formula, case, theory, remark, adsorption energy (negative if bound) [eV]
CH₃F on clean Si(100)-p(2×2) with buckled dimers, "molecular adsorbate, areal density 0.85 nm⁻²", ωB97M-V//r²SCAN+rVV10, the same calculation in r2SCAN+rVV10 missed its lab check, -0.62